Formula & Space group & Method & Conduction-band effective mass [mₑ] \\
\hline
Cu$_2$ThSr$_2$S$_5$ & C2/m, #12 & rev-vdW-DF2 & 0.53 \\